Calculated properties

## LiMoOsAl (F-43m)
GGA-PBEsol results
remark: without LO-TO splitting
highest optical phonon frequency at Γ: 476 cm⁻¹

## Pt8Ge (I4/mmm)
GGA-PBEsol results
remark: without LO-TO splitting
highest optical phonon frequency at Γ: 177 cm⁻¹

## monoclinic Rb3LaCl6 (C2/m)
PET-OMAD-S (machine-learned potential) results
remark: without LO-TO splitting
highest optical phonon frequency at Γ: 225 cm⁻¹

## SrAuP (I-4m2)
MACE-MPA-0 (machine-learned potential) results
remark: without LO-TO splitting
highest optical phonon frequency at Γ: 278 cm⁻¹

## monoclinic InAl4As2Sb3 (Cm)
GGA-PBEsol results
remark: without LO-TO splitting
highest optical phonon frequency at Γ: 340 cm⁻¹

## monoclinic Hf2Ta2C3 (C2/m)
GGA-PBEsol results
remark: without LO-TO splitting
highest optical phonon frequency at Γ: 713 cm⁻¹

## rhombohedral Co3Ag2Cu2 (R3m)
MACE-MPA-0 (machine-learned potential) results
remark: without LO-TO splitting
highest optical phonon frequency at Γ: 227 cm⁻¹

## tetragonal SrSc4Ni5 (P4/mmm)
MACE-MPA-0 (machine-learned potential) results
remark: without LO-TO splitting
highest optical phonon frequency at Γ: 233 cm⁻¹

## Ta6Co7 (R-3m)
MACE-MPA-0 (machine-learned potential) results
remark: without LO-TO splitting
highest optical phonon frequency at Γ: 283 cm⁻¹

## tetragonal Ta3Ni4 (I4/mmm)
EAM (force field) results
remark: doubtful: it relaxed to a cell whose proportions differ from the given one's by over 8%; without LO-TO splitting
highest optical phonon frequency at Γ: 245 cm⁻¹

## rhombohedral Ti7Co6 (R-3m)
GGA-PBEsol results
remark: without LO-TO splitting
highest optical phonon frequency at Γ: 350 cm⁻¹

## rhombohedral Rh4Ni (R-3m)
MACE-MPA-0 (machine-learned potential) results
remark: without LO-TO splitting
highest optical phonon frequency at Γ: 246 cm⁻¹

## trigonal HfTiN2 (P-3m1)
PET-MAD-S 1.6 (machine-learned potential) results
remark: without LO-TO splitting
highest optical phonon frequency at Γ: 559 cm⁻¹

## tetragonal MgIr2O6 (P4_2/mnm)
GGA-PBEsol results
remark: without LO-TO splitting
highest optical phonon frequency at Γ: 746 cm⁻¹

## monoclinic ZnGa4Al5 (P2/m)
GGA-PBEsol results
remark: without LO-TO splitting
highest optical phonon frequency at Γ: 244 cm⁻¹

## rhombohedral Fe3Ni5 (R3m)
EAM (force field) results
remark: without LO-TO splitting
highest optical phonon frequency at Γ: 446 cm⁻¹

## tetragonal ScHfTi2Sb2 (I4mm)
SevenNet-l3i5 (machine-learned potential) results
remark: without LO-TO splitting
highest optical phonon frequency at Γ: 225 cm⁻¹

## Mg2AgInS4 (Cm)
PET-OMat-S (machine-learned potential) results
remark: without LO-TO splitting
highest optical phonon frequency at Γ: 362 cm⁻¹

## tetragonal Cs2SbOF5 (I4mm)
SevenNet-0 (machine-learned potential) results
remark: without LO-TO splitting
highest optical phonon frequency at Γ: 783 cm⁻¹

## tetragonal Nb3Ir4Zn (P4/mmm)
GGA-PBEsol results
remark: without LO-TO splitting
highest optical phonon frequency at Γ: 236 cm⁻¹

## tetragonal CaRu2C2 (I4/mmm)
PET-OMat-S (machine-learned potential) results
remark: without LO-TO splitting
highest optical phonon frequency at Γ: 519 cm⁻¹

## tetragonal Nb5Mo4Cu (P4/mmm)
GGA-PBEsol results
remark: without LO-TO splitting
highest optical phonon frequency at Γ: 257 cm⁻¹

## monoclinic HfSnSSe3 (Pm)
rVV10 results
remark: without LO-TO splitting
highest optical phonon frequency at Γ: 301 cm⁻¹

## rhombohedral SrPdGa2 (R-3m)
PET-MAD-S 1.6 (machine-learned potential) results
remark: without LO-TO splitting
highest optical phonon frequency at Γ: 182 cm⁻¹

## tetragonal ZrPd3 (I4/mmm)
EAM (force field) results
remark: without LO-TO splitting
highest optical phonon frequency at Γ: 213 cm⁻¹

## rhombohedral CaCu2Al (R3m)
GGA-PBEsol results
remark: without LO-TO splitting
highest optical phonon frequency at Γ: 299 cm⁻¹

## trigonal SnGeTe3 (P-31m)
rVV10 results
remark: without LO-TO splitting
highest optical phonon frequency at Γ: 249 cm⁻¹

## rhombohedral V3AgS6 (R-3)
r²SCAN results
remark: without LO-TO splitting
highest optical phonon frequency at Γ: 442 cm⁻¹

## tetragonal MgZnSe2 (I-42d)
GGA-PBEsol results
remark: without LO-TO splitting
highest optical phonon frequency at Γ: 291 cm⁻¹

## monoclinic Ba2Ag2S2Se (C2/m)
GGA-PBEsol results
remark: without LO-TO splitting
highest optical phonon frequency at Γ: 249 cm⁻¹

## monoclinic FrSeO2F (P2_1/m)
PET-MAD-S 1.6 (machine-learned potential) results
remark: doubtful: it relaxed to a cell whose proportions differ from the given one's by over 8%; without LO-TO splitting
highest optical phonon frequency at Γ: 875 cm⁻¹

## tetragonal HfPdCu (I4mm)
GGA-PBEsol results
remark: without LO-TO splitting
highest optical phonon frequency at Γ: 197 cm⁻¹